Calculated properties

crystal; space group; system; functional; remark; result; observed
AuPdSc₂; P4/mmm; -; HSE06; -; mean Fermi velocity 7.039 10⁵ m/s; -
Fe₅Mn₂Ni₇; P4/mmm; -; SOGGA11; -; "density of states within about 0.4 eV of the Fermi level 1.203 states/eV per atom; spin polarisation near the Fermi level -2.00 %; largest spin moment on one atom 2.406 μB"; -
Sc4As2PS; Imma; -; HSE06; doubtful: it includes the strain energy of another functional's geometry; energy of mixing from Sc4As3S and Sc4P3S in the Cmmm structure 7.906 meV/atom; -
Cl₂Ni₃O₁₀Se₄; C2/m; neutral Ni vacancy (site 2 of 2), 38-atom supercell, referenced to the pure elements; r2SCAN; not the ground state; formation energy 4.68 eV; -
AsBa₂SbZn; P2₁/m; (100) surface plane, slab thickness = 14.9 Å; vdW-DF3-opt2; doubtful: it includes the strain energy of another functional's geometry; surface energy 0.40 J/m²; -
AgNiSe₃; -; (010) surface slab, ~12 Å thick, indexed on the ordered crystal's axes, outermost Se replaced by S; HSE06; -; calculated band gap 0.00 eV; -
CuH₂K; C2/m; (110) surface plane, slab thickness = 4.2 Å; HSE06; -; calculated band gap 2.69 eV; -
Al₆Au₃Sr₂; P-62m; (10-10) surface plane, slab thickness = 6.9 Å; HSE06; -; work function 3.40 eV; -
Si₂Ti; P3₂12; Ca-for-Ti substitution, substituted fraction x = 1/9; r2SCAN; -; density of states within about 0.4 eV of the Fermi level 0.454 states/eV per atom; -
Ba2Sr2Pd2Au; R3m; -; PET-OMAD-S (machine-learned potential); -; bulk modulus 32 GPa; -
C₂SiW; R3m; (11-20) surface plane, slab thickness = 4.6 Å; LDA; doubtful: it includes the strain energy of another functional's geometry; surface energy 2.39 J/m²; -
BaO₆RhSb; P312; -; vdW-DF-cx; doubtful: it includes the strain energy of another functional's geometry; formation energy -1.65 eV per atom; -
RbSb₂Se₄; P-1; -; B1WC; -; "calculated widest gap near the Fermi level 1.829 eV; calculated gap between filled and empty levels 1.829 eV"; -
AsP; P3m1; 2D sheet, 4-layer-thick film; LDA; doubtful: the smearing may have much effect on the result; ionization energy 5.25 eV; -
NiZn₁₃; C2/m; (100) surface plane, slab thickness = 10.4 Å; HSE06; -; density of states within about 0.2 eV of the Fermi level 0.230 states/eV per atom; -
cubic O₂Sn; Pa-3; Mn-for-Sn substitution, substituted fraction x = 1/16; HSE06; -; "calculated widest gap near the Fermi level 2.916 eV; calculated gap between filled and empty levels 2.916 eV; net spin moment of the cell 3 μB; largest spin moment on one atom 2.896 μB"; O2Sn (P42/mnm): band gap = 3.6 eV (n-type)
MgPo; F-43m; -; r2SCAN; -; "shear modulus (Hill average) 11.46 GPa; Young's modulus (Hill average) 30.74 GPa; elastic constant C11 41.48 GPa; elastic constant C12 27.60 GPa; elastic constant C44 16.04 GPa; Poisson's ratio (Hill average) 0.341"; -
Cu2CdSnTe4; I-42m; Fe substituting for Cu, 1 in 8; r²SCAN+rVV10; -; "net spin moment of the cell 3.074 μB; largest spin moment on one atom 3.017 μB"; -
HgTe₇Zn₆; P1; As-for-Te substitution (site 1 of 7), substituted fraction x = 1/14; HSE06; doubtful: it includes the strain energy of another functional's geometry; substitution energy 1.33 eV; -
GeSbV; P4/nmm; -; PET-OMat-S (machine-learned potential); -; volume 17.5 Å³ per atom; -
Cl₄KTl; I4₁/a; (001) surface plane, slab thickness = 11.3 Å; HLE17; -; calculated band gap 3.05 eV; -
Rb2Cd2SSe2; C2/m; (110) surface, 4.1 Å film; HISS; -; electron affinity 1.82 eV; -
MgNi4O8; R-3m; N substituting for O (3-fold site), 12.5% N; AM05; -; "net spin moment of the cell 1 μB; largest spin moment on one atom 0.759 μB"; -
WRu2Ni; P4/mmm; neutral Ni vacancy, 32-atom cell, from the pure elements; PBEsol; -; formation energy 3.22 eV; -